Simulation summary

intermetallic VW3 (100) surface (space group Fm-3m) by r2SCAN → surface formation energy 4.3 J/m^2
Ga2SeS (space group P-3m1) by HSE06 → calculated Eg^dir 2.27 eV